{"compound": "Rb2CdCl4(100) slab", "space_group": "I4/mmm", "system": "5.2 Å thin film", "method": "PBEsol", "surface energy σ [J m-2]": 0.13}
{"compound": "Sn2S3Se", "space_group": "Cm", "system": "2D form, thickness 1 layer", "method": "GLLB-SC", "directionally averaged hole effective mass (harmonic mean) [m₀]": 0.516}
{"compound": "AlIn2GaO6", "space_group": "R3", "method": "SevenNet-l3i5 (machine-learned potential)", "isotropic shear modulus μ (Hill approximation) [GPa]": 77.76, "E_Hill [GPa]": 201.1, "elastic stiffness coefficient c11 [GPa]": 317.3, "elastic stiffness coefficient c12 [GPa]": 143.7, "elastic stiffness coefficient c13 [GPa]": 86.19, "elastic stiffness coefficient c33 [GPa]": 228.5}
{"compound": "CsKBr2", "system": "thin (11-20)-oriented layer, ca. 7 Å thick, outermost cesium exchanged for rubidium", "method": "PBE0@PBE", "calculated electronic band gap [eV]": 5.74}
{"compound": "PdNi3Si4", "space_group": "Pm", "system": "Pt substituting for Ni (site 1 of 3), 16.7% Pt", "method": "PBEsol", "electronic DOS in a window of about ±0.4 eV centered on the Fermi energy [states/eV per atom]": 0.312}
{"compound": "3C-SiC", "space_group": "F-43m", "system": "substitutional gallium impurity at the silicon site (Ga_Si), 1 in every 16 substituted", "method": "PBE", "unit-cell edge length a [angstrom]": 4.410, "ΔV_atom/V_atom [%]": 1.447}
{"compound": "MgZr3", "system": "thin (111)-oriented layer, ca. 10 Å thick", "method": "PBE", "work function Φ [eV]": 4.01}
{"compound": "Cu3In2AlO6", "space_group": "C2/m", "system": "(100) surface, 5.1 Å film", "method": "RPBE", "remark": "doubtful: it includes the strain energy of another functional's geometry", "surface energy σ [J m-2]": 1.09}